Calculated properties

formula & space group & case & method & result \\
\hline
MoRuSi & F-43m & (110) surface, 8.1 Å film & PET-OMat-S (machine-learned potential) & surface energy 2.29 J/m^2 \\
low-temperature Sn2Ni3 & - & (001) surface plane, t_film = 16.4 Å & PBE & work function 4.60 eV \\
A15 CoV3 & - & neutral cobalt vacancy (Vac_{Co}), 32-atom simulation cell, Co-rich chemical potentials & PBEsol & formation energy E_f 3.93 eV \\
Bi4PO4Cl & C2/m & - & WC & calculated band-gap energy 0.34 eV \\